DFT results

When Zr4Fe6AlSb [P-3m1] (↑↓↑↓ spin stacking of (0001) planes) is calculated with PBEsol, the density of states within about 0.4 eV of the Fermi level is 0.778 states/eV per atom, the largest spin moment on one atom is 1.624 μB and the energy relative to the ferromagnetic start is 14.09 meV per Fe atom. We ran MACE-MPA-0 (machine-learned potential) on Sc5Y2N7 [C2/m] and found that its volume is 13 Å³/atom.